DFT results

| Formula | Symmetry | Case | Functional | Remark | Formation energy [eV] |
|---|---|---|---|---|---|
| monoclinic W4Se7Te | No. 6 | neutral V_{Se} (site 4 of 7), 24-atom supercell, referenced to the pure elements | DFT (PBE) | doubtful: it includes the strain energy of another functional's geometry | 2.80 |
| TiIrO4 | Cmmm | neutral O vacancy (next to 2 Ir and 1 Ti), 24-atom cell, from the pure elements | DFT (r2SCAN) | doubtful: it includes the strain energy of another functional's geometry | 3.93 |
| trigonal In3AsSb2 | No. 156 | neutral V_{In} (next to 4 Sb), 24-atom supercell, referenced to the pure elements | DFT (PBEsol) | - | 2.15 |
| hexagonal Hg2STe | No. 186 | neutral V_{Hg} (next to 1 S and 3 Te), 32-atom supercell, referenced to the pure elements | DFT (r2SCAN) | - | 1.19 |
| tetragonal LaIrSi3 | No. 107 | neutral O_{i}, 25-atom supercell, referenced to the pure elements | DFT (PBE) | doubtful: it includes the strain energy of another functional's geometry | -2.37 |
| Au5CuSn6 | R-3 | neutral Au vacancy (site 3 of 3), 24-atom cell, from the pure elements | DFT (r2SCAN) | - | 0.59 |
| TiHfCN | R3m | neutral Hf vacancy, 28-atom cell, from the pure elements | MS2 | doubtful: it includes the strain energy of another functional's geometry | 5.40 |
| trigonal NbW3S4Se4 | No. 156 | neutral V_{Se} (site 3 of 4), 36-atom supercell, referenced to the pure elements | PBE+D3(BJ) | - | 3.17 |
| In3AlAs4 | Pmm2 | neutral Al-on-In antisite (site 1 of 2), 32-atom cell, from the pure elements | DFT (LDA) | doubtful: it includes the strain energy of another functional's geometry | -0.23 |
| ferroelectric LiNbO3 | R3c | neutral Nb vacancy, 40-atom cell, from the pure elements | DFT (r2SCAN) | doubtful: it includes the strain energy of another functional's geometry | 18.15 |
| Mg3Sb2 | P-3m1 | neutral Mg vacancy (7-fold site), under -1.5% of biaxial strain in the (0001) plane, 45-atom cell, Mg-rich | DFT (PBEsol) | - | 1.58 |
| AlB2-type MnB2 | P6/mmm | neutral B interstitial, 24-atom cell, B-rich | DFT (LDA) | doubtful: it includes the strain energy of another functional's geometry | 3.03 |